DFT results

| Compound | Symmetry | System | Method | Remark | Theoretical band gap [eV] | expt. |
|---|---|---|---|---|---|---|
| PtK2S2 | Cmc2_1 | at a pressure of 3 GPa | GW (G0W0 from PBE) | - | 2.64 | - |
| MgPtP | P-6m2 | on the lattice of MgNiP | hybrid DFT (HSE06) | - | 0.00 | - |
| In6P2As3Sb | Pmm2 | - | hybrid DFT (HSE06) | - | 0.27 | - |
| NbLaS4 | C2/c | - | hybrid DFT (HSE06) | - | 1.16 | - |
| Mo5V | Cmmm | - | MS-PBEl | - | 0.00 | - |
| Zn2MgRb2Se4 | C2/m | - | hybrid DFT (HSE06) | - | 2.98 | - |
| Sr3BPO3 | P63/mmc | on the lattice of Ba3BPO3 | DFT (LDA) | - | 1.39 | - |
| ZnSiAs2 | Pna2_1 | - | HISS | - | 1.98 | ZnSiAs2 (chalcopyrite, I-42d): band gap = 1.7 eV (298 K) |
| Ni2AuAgSr2Si4 | C222 | - | HSEsol | - | 0.00 | - |
| Sc3O4Br | P4/mmm | - | hybrid DFT (HSE06) | - | 3.04 | - |
| Au6LiAg | Cmmm | - | hybrid DFT (HSE06) | - | 0.00 | - |
| Ba2IrZnO6 | Fm-3m | +2% biaxial strain in the (001) plane | hybrid DFT (HSE06) | not the ground state | 1.53 | - |